* Cu3Au2AgPb2 in Amm2: r2SCAN electronic DOS in a window of about ±0.2 eV centered on the Fermi energy 0.306 states/eV per atom
* Heusler TiFe2Ga: r²SCAN-L electronic DOS in a window of about ±0.2 eV centered on the Fermi energy 0.828 states/eV per atom, average Fermi velocity 1.935 10⁵ m/s, spin polarisation of the electronic states near the Fermi level -84.91 %, highest spin moment of any atom 0.651 μ_B
* TaTi in P4/nmm: SCAN electronic DOS in a window of about ±0.2 eV centered on the Fermi energy 1.669 states/eV per atom, average Fermi velocity 3.468 10⁵ m/s
* AgCu4NiIn2 in Pm: SCAN electronic DOS in a window of about ±0.2 eV centered on the Fermi energy 0.371 states/eV per atom
* Sr2ZrTaO6 in Fm-3m, -1.5% axial strain along [110] at fixed cross-section: HSE12s electronic DOS in a window of about ±0.2 eV centered on the Fermi energy 0.178 states/eV per atom
* Ce3Co2Zn2 in C2/m: r2SCAN electronic DOS in a window of about ±0.2 eV centered on the Fermi energy 1.506 states/eV per atom
* Pd4B in R-3m: SCAN+rVV10 electronic DOS in a window of about ±0.2 eV centered on the Fermi energy 0.540 states/eV per atom
* V4AuAlB2 in P-6m2, at the lattice parameters of V4AuAlC2: TPSS electronic DOS in a window of about ±0.2 eV centered on the Fermi energy 0.440 states/eV per atom
* LaCoAs in I41md, at the lattice parameters of LaPtAs: PBEsol+SOC electronic DOS in a window of about ±0.2 eV centered on the Fermi energy 1.017 states/eV per atom, highest spin moment of any atom 0.735 μ_B, maximum on-site orbital magnetic moment (absolute value) 0.095 μ_B
* Zr2PtNiSi4 in Pm, under biaxial strain of -1.5% in the (100) plane: r2SCAN electronic DOS in a window of about ±0.2 eV centered on the Fermi energy 0.507 states/eV per atom, strain energy Es 5.106 meV atom⁻¹, ⟨σ∥⟩ (tension positive) -3.428 GPa
* Zr4Ti2BSb2 in Amm2, -1% biaxial strain in the (100) plane: r2SCAN electronic DOS in a window of about ±0.2 eV centered on the Fermi energy 0.310 states/eV per atom, strain energy Es 2.765 meV atom⁻¹, ⟨σ∥⟩ (tension positive) -2.469 GPa
* SrCd5Bi4 in P-3m1: SCAN electronic DOS in a window of about ±0.2 eV centered on the Fermi energy 0.249 states/eV per atom
* InBSb2 in R3m: LDA electronic DOS in a window of about ±0.2 eV centered on the Fermi energy 0.199 states/eV per atom, average Fermi velocity 4.603 10⁵ m/s
* Ba2PtNi3 in R-3m, +2% axial strain along [0001] at fixed cross-section: r2SCAN electronic DOS in a window of about ±0.2 eV centered on the Fermi energy 0.496 states/eV per atom, strain energy Es 2.874 meV atom⁻¹, uniaxial stress σ (positive in tension) 2.307 GPa
* CoAg2Cu in P4/mmm, on the lattice of CoPt2Cu: PBEsol electronic DOS in a window of about ±0.2 eV centered on the Fermi energy 0.903 states/eV per atom, spin polarisation of the electronic states near the Fermi level -71.85 %, G_Hill 58.24 GPa, isotropic Young's modulus in the Voigt–Reuss–Hill (VRH) scheme 158.8 GPa, C11 265.2 GPa, C12 134.8 GPa
* Ca2Ag in I4/mmm: r2SCAN electronic DOS in a window of about ±0.2 eV centered on the Fermi energy 0.854 states/eV per atom, average Fermi velocity 4.561 10⁵ m/s, total energy with respect to the I4/mcm structure 17.22 meV atom⁻¹